Simulation summary

ωB97M-V//ωB97X-D3(BJ) run on gaseous Ti(MeCp)F3, name: trifluoro(methylcyclopentadienyl)titanium finished: C 2p AO contribution to the ionized MO (vertical ionization) = 77 %, Ti 3d AO contribution to the ionized MO (vertical ionization) = 11 %, F 2p AO contribution to the ionized MO (vertical ionization) = 6 %, H 1s AO contribution to the ionized MO (vertical ionization) = 4 %, r_rms of the orbital vacated on vertical ionisation = 1.9 Å
ωB97M-V/SMD//B3LYP-D4 run on aqueous cleavage of the B-N bond of B(OH)2-NHBH2 (a cluster model of boron nitride) by OH⁻, 3 added explicit waters, c(etchant) = 1 mol/L, along the associative path (remark: this method missed its lab check) finished: in vacuo electronic energy contribution to the free energy of activation at 25 °C = 130.8 kJ mol⁻¹, continuum solvation component of the Gibbs free energy barrier at 25 °C = -36.6 kJ mol⁻¹, zero-point energy contribution to the Gibbs free energy of activation at 25 °C = -14.6 kJ mol⁻¹, thermal enthalpy component of the free energy barrier at 25 °C = -1.7 kJ mol⁻¹, −TΔS‡ at 25 °C = 4.2 kJ mol⁻¹
PBE0-D3(BJ)/SMD//B3LYP-D4 with no outer waters and a literature proton hydration energy run on the aqueous equilibrium [Ga(C2H7NO)(H2O)4]³⁺ ⇌ [Ga(C2H7NO)(OH)(H2O)3]²⁺ + H⁺, ligand, in any protonation state: ethanolamine (remark: the same calculation in ωB97M-V/SMD missed its lab check; the method's mean absolute error on like measurements is 4.1 log units) finished: pK_a at 25 °C = -1.5
RPBE//PBE0-D3(BJ) run on gas-phase reaction Al(C2H5)2Br → Al(C2H5)2 + Br (remark: not checked against measurements) finished: ΔH_rxn at 298 K = 401.5 kJ mol⁻¹